{"compound": "CaSbAs", "space_group": "Cmcm", "method": "r2SCAN+rVV10", "hyperbolic window width [eV]": 1.54, "average interband contribution to Im(ε) in the 800–2500 nm range": 29}